Simulation summary

HSE06 run on gallium(III) oxide (space group #164) finished: calculated least direct gap = 2.82 eV; vs observed: Ga2O3 (β, C2/m): smallest direct gap 4.9 eV (ARPES)